Calculations on Ga2Zn2Cu7 in Imm2, No. 44 with MACE-MPA-0 (machine-learned potential) yield a lowest optical phonon at the zone centre (negative if imaginary) of 12.73 cm⁻¹.
With HSE06 hybrid DFT, we obtain for a (110) film of Cs2RbScF6 (about 13 Å thick (on the ordered crystal's own axes)) an electron affinity of 1.22 eV.